GaAs (F-43m), ordered alloy with carbon at a site fraction x = 1/8 on the arsenic sublattice, neutral Ga8As7C cell of symmetry F-43m, in tension along [111], other stresses relaxed / GGA-PBEsol / true stress σ at a tensile strain of 1%: 1.12 GPa / true stress σ at a tensile strain of 2.5%: 2.83 GPa / true stress σ at a tensile strain of 5%: 5.51 GPa / true stress σ at a tensile strain of 7.5%: 8.01 GPa / true stress σ at a tensile strain of 10%: 10.2 GPa / true stress σ at a tensile strain of 12.5%: 11.6 GPa
SiO2 (P3121), α-quartz structure, in tension along [10-11], other stresses relaxed / GGA-PBEsol (remark: the indices depend on the axes' setting, which may be turned 180° about c from the usual one) / true stress σ at a tensile strain of 27.5%: 43.0 GPa / true stress σ at a tensile strain of 30%: 45.8 GPa / true stress σ at a tensile strain of 32.5%: 46.9 GPa / true stress σ at a tensile strain of 35%: 46.3 GPa / true stress σ at a tensile strain of 37.5%: 43.8 GPa
Ta (Im-3m), in tension along [110], other stresses relaxed / r²SCAN (remark: past the first instability in r2SCAN) / true stress σ at a tensile strain of 10%: 13.9 GPa / true stress σ at a tensile strain of 12.5%: 18.2 GPa / true stress σ at a tensile strain of 15%: 22.4 GPa / true stress σ at a tensile strain of 17.5%: 25.8 GPa / true stress σ at a tensile strain of 20%: 28.1 GPa / true stress σ at a tensile strain of 22.5%: 30.5 GPa
AlN (P63mc), wurtzite structure, under a constant hydrostatic pressure of 4 GPa, in tension along [2-1-10], other stresses relaxed, stress and strain counted from the hydrostatic state / r²SCAN / true stress σ at a tensile strain of 15%: 34.4 GPa / true stress σ at a tensile strain of 16.2%: 34.3 GPa
Si (Fd-3m), in tension along [100], other stresses relaxed / r²SCAN / true stress σ at a tensile strain of 15%: 21.3 GPa / true stress σ at a tensile strain of 17.5%: 24.4 GPa / true stress σ at a tensile strain of 20%: 26.9 GPa / true stress σ at a tensile strain of 22.5%: 28.8 GPa / true stress σ at a tensile strain of 25%: 30.1 GPa / true stress σ at a tensile strain of 27.5%: 30.6 GPa
InP (F-43m), in tension along [100], other stresses relaxed / r²SCAN / true stress σ at a tensile strain of 1%: 0.62 GPa / true stress σ at a tensile strain of 2.5%: 1.58 GPa / true stress σ at a tensile strain of 5%: 3.33 GPa / true stress σ at a tensile strain of 7.5%: 5.19 GPa / true stress σ at a tensile strain of 10%: 7.12 GPa / true stress σ at a tensile strain of 12.5%: 9.11 GPa
NiSi (Pnma), MnP-type structure, axes b < a < c, in tension along [011], other stresses relaxed / r²SCAN (remark: the structure may change to another form before the highest stress; not well converged with the k-mesh, so an early peak may not be real; past the peak, where the crystal may have given way) / true stress σ at a tensile strain of 19.7%: 16.5 GPa
InSb (F-43m), in tension along [110], other stresses relaxed / GGA-PBEsol / true stress σ at a tensile strain of 1%: 0.55 GPa / true stress σ at a tensile strain of 2.5%: 1.36 GPa / true stress σ at a tensile strain of 5%: 2.54 GPa / true stress σ at a tensile strain of 7.5%: 3.57 GPa / true stress σ at a tensile strain of 10%: 4.44 GPa / true stress σ at a tensile strain of 12.5%: 5.18 GPa
WSi2 (I4/mmm), C11b structure, in tension along [100], other stresses relaxed / RPBE / true stress σ at a tensile strain of 1%: 3.66 GPa / true stress σ at a tensile strain of 2.5%: 8.75 GPa / true stress σ at a tensile strain of 5%: 16.3 GPa / true stress σ at a tensile strain of 7.5%: 22.7 GPa / true stress σ at a tensile strain of 10%: 28.2 GPa / true stress σ at a tensile strain of 12.5%: 32.5 GPa
Ru (P63/mmc), under a constant hydrostatic pressure of 8 GPa, in tension along [2-1-10], other stresses relaxed, stress and strain counted from the hydrostatic state / r²SCAN / true stress σ at a tensile strain of 1%: 5.28 GPa / true stress σ at a tensile strain of 2.5%: 12.4 GPa / true stress σ at a tensile strain of 5%: 22.2 GPa / true stress σ at a tensile strain of 7.5%: 28.9 GPa / true stress σ at a tensile strain of 10%: 32.9 GPa / true stress σ at a tensile strain of 12.5%: 33.8 GPa
GaN (P63mc), wurtzite structure, in tension along [2-1-10], other stresses relaxed / GGA-PBEsol / true stress σ at a tensile strain of 15%: 30.6 GPa / true stress σ at a tensile strain of 17.5%: 33.2 GPa / true stress σ at a tensile strain of 20%: 35.1 GPa / true stress σ at a tensile strain of 22.5%: 36.4 GPa / true stress σ at a tensile strain of 25%: 36.6 GPa / true stress σ at a tensile strain of 25.7%: 36.5 GPa
MgO (Fm-3m), in tension along [111], other stresses relaxed / GGA-PBEsol / true stress σ at a tensile strain of 1%: 3.35 GPa / true stress σ at a tensile strain of 2.5%: 8.34 GPa / true stress σ at a tensile strain of 5%: 16.5 GPa / true stress σ at a tensile strain of 7.5%: 24.2 GPa / true stress σ at a tensile strain of 10%: 31.5 GPa / true stress σ at a tensile strain of 12.5%: 38.3 GPa